First-principles data

Formula, Space group, System, Theory, Remark, Result
w-aluminum nitride, -, "Ga_Al–Si_Al pair, net charge +1 e", r2SCAN, "such values missed their lab check, which had only other elements", "initial-state Al 2p core-level binding energy shift relative to the pristine crystal for an atom 2.6 Å from the defect center 0.58 eV; initial-state Al 2p core-level binding energy shift relative to the pristine crystal for an atom 3.4 Å from the defect center 0.60 eV; initial-state Al 2p core-level binding energy shift relative to the pristine crystal for an atom 3.5 Å from the defect center 0.35 eV; initial-state Al 2p core-level binding-energy shift relative to the perfect crystal (single atom 4.1 Å from the defect center, lower value of the 2 inequivalent sites at that distance) 0.31 eV; initial-state Al 2p core-level binding energy shift relative to the pristine crystal, averaged over 3 atoms at 4.1 Å from the defect center (higher value of 2 inequivalent site types at that distance) 0.59 eV"
α-Al2O3, R-3c, "Mg on Al's site next to interstitial Cu, charge 0", r2SCAN, "such values missed their lab check, which had only other elements", "initial-state Al 2p core-level shift (CLS) in binding energy vs. pristine bulk, mean over 3 atoms 3.1 Å from the defect centre -0.05 eV; initial-state Al 2p core-level binding energy shift relative to the pristine crystal for an atom 3.3 Å from the defect center 0.28 eV; initial-state Al 2p core-level binding energy shift relative to the pristine crystal for an atom 3.6 Å from the defect center -0.05 eV"